At the r2SCAN on r2SCAN+rVV10 geometries level, intact adsorbed acetylacetone (enol) on HfO$_2$($\bar{1}$11) (monoclinic, hydroxylated, 2.3 terminal OH + 2.3 bridging OH + 2.3 H$_2$O per nm²) (coverage = 0.76/nm2) (remark: at best metastable, as a reacted form is lower) shows a shift of the vacuum level by the adsorbate (relative to the adsorbate-free surface) of -1.09 eV.